Simulation summary

With HSE06 + spin-orbit coupling, we obtain for the interface of zinc oxide with Cd0.0625Zn0.9375O grown on ZnO(0001) an electron barrier from ZnO into Cd0.0625Zn0.9375O of -0.147 eV, a computed Eg(ZnO) of 2.47 eV and a computed Eg(Cd0.0625Zn0.9375O) of 2.29 eV.
Calculations on the interface of Si0.03125Ge0.96875 with Si0.625Ge0.375 grown on Si0.375Ge0.625(001) with HSE06 + spin-orbit coupling yield an electron barrier from Si0.03125Ge0.96875 into Si0.625Ge0.375 of -0.389 eV, a hole barrier from Si0.03125Ge0.96875 into Si0.625Ge0.375 of 0.510 eV, a computed Eg(Si0.03125Ge0.96875) of 0.729 eV and a computed Eg(Si0.625Ge0.375) of 0.849 eV.
Calculations on the interface of indium arsenide with In0.1875Al0.8125As0.5Sb0.5 grown on InP(001) with HSE06 + spin-orbit coupling yield an electron barrier from InAs into In0.1875Al0.8125As0.5Sb0.5 of 1.15 eV, a hole barrier from InAs into In0.1875Al0.8125As0.5Sb0.5 of 0.0356 eV, a computed Eg(InAs) of 0.319 eV and a computed Eg(In0.1875Al0.8125As0.5Sb0.5) of 1.50 eV.
With HSE06 + spin-orbit coupling, we obtain for the interface of aluminum phosphide with GaP0.6875Sb0.3125 grown on GaAs(001) an electron barrier from AlP into GaP0.6875Sb0.3125 of 0.649 eV, a hole barrier from AlP into GaP0.6875Sb0.3125 of -1.08 eV, a computed Eg(AlP) of 1.89 eV and a computed Eg(GaP0.6875Sb0.3125) of 1.46 eV.